First-principles data

BEEF-vdW gives Na3LiCl3Br in P4/mmm (remark: doubtful: the cell and its end members may not have kept one structure) a mixing enthalpy with respect to Pm-3m Li4Cl3Br and Pm-3m Na4Cl3Br of 21.07 meV atom⁻¹.